DFT results

At the r2SCAN level, monoclinic Bi4MgO9 (P2/c) shows a conduction-band density-of-states effective mass of 0.97 m_0, an effective density of states in the conduction band at 300 K of 2.4e+19 per cm³, an energy of the next conduction band above the lowest one of 0.74 eV, an effective mass of holes of 2.7 m_0, a m_h* (DOS) of 2.8 m_0 and a valence-band effective DOS at 300 K of 1.2e+20 per cm³.